Simulation summary

Crystal	Space group	System	Method	Result
Cs2SnCl3Br	No. 107	-	r²SCAN	calculated widest gap near the Fermi level 1.734 eV; calculated gap between filled and empty levels 1.734 eV
BaCo2Si2(101) surface	No. 139	11.1 Å thick film	GGA-PBEsol	surface energy 1.55 J/m²
Hf2Zr2S5Te3	-	Cl_{S} defect (site 3 of 5) in a sheet, substituted fraction x = 1/15	r²SCAN	lattice constant a 3.764 Å; lattice constant b 13.10 Å; height between the outermost atoms 3.862 Å; mean distance from the doped site to its 3 nearest neighbours 2.741 Å; change in area per atom 0.452 %
CBTS (BaCu2SnS4)	No. 152	-	GGA-PBEsol	energy of formation -0.86 eV per atom
Sn3Se4	C2/m	(110) surface, 11.5 Å film	r²SCAN+D3(BJ)-ATM	ionization potential 4.91 eV
Ga3Al2BAs6	No. 5	-	GGA-PBEsol	bulk modulus 78 GPa
Rh5NiIn6(001) surface	No. 10	13.7 Å thick film	r²SCAN	calculated band gap 0.00 eV
Ra2ScPtO6	No. 225	Cl_{O} defect, substituted fraction x = 1/24	r²SCAN	lattice constant a 8.340 Å; mean distance from the doped site to its 2 nearest neighbours 2.334 Å; change in volume per atom 2.887 %